We ran r2SCAN+U on Mn6Ti5Ge7O30 [P-1] and found that its volume is 12.0 Å³ per atom.
We ran r2SCAN+rVV10 on ordered SiTe0.5S1.5 [C2] (temperature: 300) and found that its lattice thermal conductivity along c at 300 K by the Boltzmann equation in r2SCAN is 10.62 W/(m K).
When ZrTeSe2 [Pmn21] (carriers: both) is calculated with HSE06, the complexity factor of the holes in HSE06 is 3.9, the assured complexity factor of the holes in HSE06 is 3.9, the least vertical distance from the holes' band to the next, near its edge, in HSE06 is 0.05 eV, the contrast between the electrons' and the holes' directions in HSE06 is 100.0 and the mean mass of the heavier carrier in HSE06 is 0.54 mₑ.
When Ra4ZrTi2SnO12 [P63mc] is calculated with G₀W₀@r2SCAN, with spin-orbit coupling where it matters, averaged at 300 K, over all directions, the mean hole mass by G0W0 is 3.90 mₑ.
When ScZrN2 [P63/mmc] is calculated with r2SCAN, the bulk modulus is 234 GPa.
We ran r2SCAN on Ta3VO8 [Cmmm] and found that its largest atomic moment is 1.97 μB, its magnetisation is 0.00 T and its lead of parallel spins over the best other order is -55 meV per magnetic atom.
We ran r2SCAN on Tl2AgInSb2Te2Se4 [P-3m1] and found that its static dielectric constant is 99.4.
When Mo2SiSe4S2 [P-3m1] is calculated with r2SCAN+rVV10, the shear modulus is 34 GPa and the Young's modulus is 84 GPa.
We ran HSE06 on N-diniobium pentoxide and found that its magnetic moment is 0.00 μB per atom.
When AgAl2Si2As5 [P21] is calculated with r2SCAN, the formation energy is -0.26 eV per atom.
We ran r2SCAN on SrCuBS4 [I4/mcm] and found that its shear modulus is 17 GPa and its Young's modulus is 46 GPa.
When La5Ni4C4 [I-4m2] is calculated with r2SCAN, the formation energy is -0.30 eV per atom.
Experiment gives GeO2 (phase not stated) a density of 4.228 g/cm³ (given as specific gravity). We ran r2SCAN+U on GeO2 [P-3m1] and found that its density is 5.06 g/cm³.
We ran HSE06 on BaZn(O2)2 [F222] and found that its volume is 14.2 Å³ per atom.
We ran r2SCAN on argentic oxide [P2/c] and found that its magnetic moment is 0.00 μB per atom.
We ran r2SCAN on AlB2-type gadolinium diboride and found that its bulk modulus is 150 GPa.